{"compound": "V2SnPbH2", "space_group": "Pmm2", "method": "LDA", "remark": "doubtful: it includes the strain energy of another functional's geometry", "enthalpy of formation [eV/atom]": 0.01}
{"compound": "SrMgI₄", "space_group": "R3̄m, #166", "method": "r²SCAN", "remark": "doubtful: it includes the strain energy of another functional's geometry", "enthalpy of formation [eV/atom]": -1.49}
{"compound": "La₂YAlO₆", "space_group": "P4/mmm, #123", "method": "LDA", "remark": "doubtful: it includes the strain energy of another functional's geometry", "enthalpy of formation [eV/atom]": -3.47}
{"compound": "Al3P2Sb", "space_group": "P3m1", "method": "AM05", "enthalpy of formation [eV/atom]": -0.31}
{"compound": "ZnSnPAs", "space_group": "R3m, #160", "method": "PET-OMat-S (machine-learned potential)", "enthalpy of formation [eV/atom]": -0.13}
{"compound": "TaNbC2", "space_group": "Cm", "method": "GGA-PBE", "enthalpy of formation [eV/atom]": -0.64}
{"compound": "CuCo₃", "space_group": "P6̄m2, #187", "method": "PET-OMat-S (machine-learned potential)", "enthalpy of formation [eV/atom]": 0.07}
{"compound": "CdZnSn₂O₆", "space_group": "R3, #146", "method": "GGA-PBEsol", "enthalpy of formation [eV/atom]": -1.54}
{"compound": "W₂Mo₂S₇Se", "space_group": "P3m1, #156", "method": "PET-OMat-S (machine-learned potential)", "remark": "doubtful: it includes the strain energy of another functional's geometry", "enthalpy of formation [eV/atom]": -0.79}
{"compound": "lutetium tantalate", "space_group": "Pc, #7", "method": "GGA-PBEsol", "enthalpy of formation [eV/atom]": -3.29}
{"compound": "spinel magnesium orthogermanate", "method": "GGA-PBEsol", "enthalpy of formation [eV/atom]": -2.45}
{"compound": "PtPdSi₂", "space_group": "P2₁/m, #11", "method": "SCAN", "remark": "doubtful: it includes the strain energy of another functional's geometry", "enthalpy of formation [eV/atom]": -0.71}
{"compound": "cubic antiperovskite Ca₃SnO", "method": "GGA-PBEsol", "enthalpy of formation [eV/atom]": -1.71}
{"compound": "Zn₂Hg₂SeSTe₂", "space_group": "Pmm2, #25", "method": "GGA-PBEsol", "enthalpy of formation [eV/atom]": -0.32}
{"compound": "Zr₆PdZn", "space_group": "Pm3̄, #200", "method": "SevenNet-0 (machine-learned potential)", "enthalpy of formation [eV/atom]": -0.19}
{"compound": "Ba2ZrTiO6", "space_group": "P4/mmm", "method": "WC", "remark": "doubtful: it includes the strain energy of another functional's geometry", "enthalpy of formation [eV/atom]": -3.29}
{"compound": "Pd₇Ge₂Si₂", "space_group": "P3m1, #156", "method": "GGA-PBE", "remark": "doubtful: it includes the strain energy of another functional's geometry", "enthalpy of formation [eV/atom]": -0.36}
{"compound": "HfVNi₂", "space_group": "P4/mmm, #123", "method": "GGA-PBE", "remark": "doubtful: it includes the strain energy of another functional's geometry", "enthalpy of formation [eV/atom]": -0.18}
{"compound": "Cd₇HgSe₈", "space_group": "P3m1, #156", "method": "LDA", "remark": "doubtful: it includes the strain energy of another functional's geometry", "enthalpy of formation [eV/atom]": -0.48}
{"compound": "ZrGe", "space_group": "Pnma", "method": "GGA-PBEsol", "enthalpy of formation [eV/atom]": -0.91}
{"compound": "Zn₂Ge₃Pb₃O₈", "space_group": "P4mm, #99", "method": "rev-vdW-DF2", "enthalpy of formation [eV/atom]": -1.17}
{"compound": "SrSnO₂", "space_group": "P4mm, #99", "method": "LDA", "remark": "doubtful: it includes the strain energy of another functional's geometry", "enthalpy of formation [eV/atom]": -2.19}
{"compound": "Pb₃HfNb₂O₉", "space_group": "Cmmm, #65", "method": "GGA-PBE", "remark": "doubtful: it includes the strain energy of another functional's geometry", "enthalpy of formation [eV/atom]": -2.22}
{"compound": "copper(II) sulfide", "space_group": "Fm3̄m, #225", "method": "SevenNet-l3i5 (machine-learned potential)", "enthalpy of formation [eV/atom]": -0.06, "experiment": "CuS (P63/mmc): formation enthalpy = -53.1 kJ/mol (298 K)"}